DFT results

formula, symmetry, system, functional, volume [Å3/atom]
cubic ZnPdYLa, F-43m, -, AM05, 22.7
AgGaAl5, P4/mmm, -, DFT-HSE06, 17.8
trigonal CuAuSc2Ge2, P3m1, -, AM05, 17.1
tetragonal K2SeCl4, I4/mmm, -, DFT-HSE06, 31.3
ZrCo2P2, P-3m1, -, DFT-HSE06, 13.6
orthorhombic Zn2Pt2IrNiTa2, C222, -, SOGGA, 14.3
K2HfF4Cl2, C2/m, -, vdW-DF3-opt1, 19.4
Ga4Al4TeSe7, P3m1, -, rVV10, 26.4
LaAuOSe, P4/nmm, -, DFT (LDA), 18.4
orthorhombic Zn4MgS3Te2, Imm2, +1% [100] uniaxial strain, DFT-r2SCAN, 23.8
trigonal Cd3Sb2, P-3m1, -, DFT-r2SCAN, 27.4
orthorhombic GaMg2PN4, Pmn2_1, -1.6% equibiaxial strain in (001), r²SCAN+D3(BJ), 10.6